Simulation summary

isolated system of one neutral cadmium atom and one neutral lutetium atom, lowest-energy state found, with respect to the isolated atoms; scalar-relativistic CCSD(T) (remark: not checked against measurements); interaction energy at a separation of 2.6 Å: 0.196 eV; interaction energy at a separation of 2.8 Å: -0.155 eV
monoclinic AlCu in C2/m, No. 12, random distribution of aluminum vacancies, concentration 12% on the aluminum sublattice, 6.0 per 100 sites overall; GGA-PBEsol; ρ: 5.47 g/cc; volume dilatation referred to a perfect lattice of as many sites (uncertain by no less than 0.5 percentage points): -2.7 %
gas-phase dissociative electron attachment e⁻ + pyrrolidine → C4H8N (SMILES [CH]1CCCN1) + H⁻; PBE0-D3(BJ)//ωB97X-D3(BJ) (remark: not checked against measurements); minimum energy thermochemically required for the reaction at 0 K: 3.04 eV
Yb-doped wurtzite GaN with Yb on 4.17% of cation sites, fully relaxed Ga46Yb2N48 supercell, one special quasi-random structure; GGA-PBEsol (remark: the same calculation in r2SCAN+rVV10 missed its lab check); ordinary component of the high-frequency dielectric tensor, E ⊥ c: 5.93; ε∞ parallel to c: 6.11
SiH3(NMe2) adsorbed on bare NiAl(110), undissociated, 1.08 molecules/nm²; r²SCAN+rVV10 (remark: this method missed its lab check); adsorbate binding energy Eb (more negative = stronger binding): -1.97 eV
c-BAs, Sn-for-B substitution, charge state +1, free-carrier scattering neglected, defect concentration 1 × 10²⁰ cm⁻³; PBEsol (partly with r²SCAN force constants) + T-matrix and Boltzmann transport (remark: the same calculation in r2SCAN missed its lab check on dopants that give free carriers; from a small supercell, whose images affect the defect strongly); average inverse relaxation time for phonon-defect scattering at 1.5 THz (mass term only): 0.68 ns⁻¹; average inverse relaxation time for phonon-defect scattering at 2 THz (mass term only): 2.9 ns⁻¹; average inverse relaxation time for phonon-defect scattering at 3 THz (mass term only): 48 ns⁻¹; average inverse relaxation time for phonon-defect scattering at 4 THz (mass term only): 96 ns⁻¹; average inverse relaxation time for phonon-defect scattering at 6 THz (mass term only): 31 ns⁻¹; average inverse relaxation time for phonon-defect scattering at 8 THz (mass term only): 41 ns⁻¹
silanol-terminated SiO2 (α-cristobalite, (101) face) with 4.9 single ≡Si–OH sites per nm², surface O atom (bonded to Si, and to Mg of the adsorbate; accepting an H bond from N; level with the adsorbate-free surface's top heavy atom; one of 2 alike) beside reacted bis(N,N'-diisopropylacetamidinato)magnesium (turned into C16H36MgN4 (with H2 from the slab, on O)), surface coverage 0.61 nm⁻²; r²SCAN ΔSCF on r²SCAN+rVV10 geometries (remark: its lab check passed, but had no case like this; other products may be lower); binding energy Eb of the oxygen 1s level with respect to the vacuum level of the surface without adsorbates (calibrated to one measured line): 536.08 eV; O 1s BE shift from the substrate signal: -1.89 eV; initial-state contribution to the O 1s core-level shift relative to the substrate peak: -1.44 eV; ΔBE_final(O 1s) vs. substrate peak: -0.45 eV
oxidative addition IrCl(CO)3(g) + NH3(g) → IrH(NH2)Cl(CO)3(g); PW6B95-D3(BJ)//ωB97X-D3(BJ) (remark: the same calculation in ωB97M-V missed its lab check on activation energies); H(TS) − H(separated reactants) at 298 K on the singlet (S = 0) surface: 176.4 kJ mol⁻¹
antiparallel SnS2 homobilayer with an interlayer registry midway between AbC AcB and AbC BaC, P⊥ = 4 GPa, sites bottom → top, anions uppercase; r²SCAN+rVV10 (remark: not checked against measurements); ΔE (ΔH) relative to AbC AcB stacking: 51.47 meV per unit cell; interlayer spacing d (between the facing atomic planes): 2.742 Å
[TaO(OH)3(H2O)2](aq) + H3PO4(aq) = [Ta(HPO4)(OH)3(H2O)2](aq) + H2O, ligand, in any protonation state: phosphate; ωB97M-V/SMD//B3LYP-D4 with no outer waters (remark: not checked against measurements, and ωB97M-V/SMD's mean absolute error on binding constants is 8.1 log units); logarithmic equilibrium constant log K at 25 °C: 8.0; ΔG°_rxn(25 °C): -45.5 kJ mol⁻¹
CCN adsorbed on Ni-terminated δ-Ni2Si(100) (axes b < a < c); rev-vdW-DF2 (remark: this method missed its lab check); formation energy relative to CH4(g), NH3(g) and H2(g): 4.65 eV
the gas-phase reaction RhCp(CO)(PMe3) → RhCp(PMe3) + CO; CCSD(T)//PBE0-D3(BJ) (remark: not checked against measurements; a ground state's spin is unsure); reaction enthalpy for bond cleavage at 298 K: 257.0 kJ mol⁻¹
coherently strained Pt on Zn(0001), 3 ML film; r²SCAN+rVV10; E_vac − EF: 5.34 eV; minimum first-layer–substrate Zn distance: 2.71 Å; net Bader charge per atom of the first layer: -0.19 e; top-layer spin magnetic moment per atom (Hirshfeld, absolute value): 0.00 μ_B; Ed − EF of the surface layer: -2.71 eV
clean (0001) facet of Ru, tetrakis(ethylmethylamido)hafnium adsorbed on a full inhibitor layer of aniline (bound by aniline → C6H6N* + ½ H2; 1.9 per nm²), less one molecule per cell,, 1.57 nm² supercell; transition-state theory on optB88-vdW//r²SCAN+rVV10 (remark: not checked against measurements; with estimated vibrations); Arrhenius Ea for molecular desorption at 250 °C: 2.52 eV; 150 °C rate constant for desorption as the intact molecule, as log10(k/s⁻¹): -6.3; 250 °C rate constant for desorption as the intact molecule, as log10(k/s⁻¹): -0.5; 350 °C rate constant for desorption as the intact molecule, as log10(k/s⁻¹): 3.4
amorphous InGaZnO4, Zn atom (with a share of the trapped electrons; neighbours O at 1.93, 1.99 and 2.12 Å; nearest metal In at 2.69 Å; 2.92 Å from the defect) at interstitial H (charge -1; as a hydroxyl; nearest metals Ga at 2.5 Å, In at 2.6 Å, Zn at 2.8 Å, Zn at 2.9 Å and In at 3.1 Å); HSE06 ΔSCF on r²SCAN geometries (remark: not checked against measurements; a learned potential made the glass; it may ionize in a larger cell; metals trap two of the electrons, and in HSE06 such forms are almost never as stable as charge +1; without the cell's charged background, about 0.2 eV higher per unit of positive charge); Zn 2p binding energy relative to the average for zinc in the defect-free film: -0.47 eV
CH3CH2CH2N(CH3)CH3(ads) on NiSi(111) with Ni/Si termination; optB88-vdW//rev-vdW-DF2 (remark: the same calculation in rev-vdW-DF2 missed its lab check on binding energies); ΔG of adsorption at 200 °C and a pressure of 10 Pa, harmonic adsorbate model: -0.07 eV; ΔG of adsorption at 300 °C and a pressure of 10 Pa, harmonic adsorbate model: 0.21 eV; ΔG of adsorption at 400 °C and a pressure of 10 Pa, harmonic adsorbate model: 0.49 eV